First-principles data

RPBE-D3//r²SCAN+rVV10 predicts that SnH4 adsorbed on α-cristobalite SiO2(101) with 4.9 single silanols per nm² (coverage 0.61 per nm², intact) (remark: the same calculation in r2SCAN+rVV10 missed its lab check) has an adsorption energy E_ads (negative = exothermic) of -0.22 eV.